## La2Pd5Ga5 [Pmmm]
r2SCAN results
average QTAIM charge of La: 1.56 e
average QTAIM charge of Pd: -0.68 e
average QTAIM charge of Ga: 0.06 e